Simulation summary

Calculations on CoNi2Ga [P4/mmm] with TM yield an E<sub>form</sub> of -0.2 eV per atom. Calculations on rhombohedral Na<sub>4</sub>BaAs<sub>2</sub> [R-3m] with PBEsol+D3(BJ) yield an E<sub>form</sub> of -0.6 eV per atom.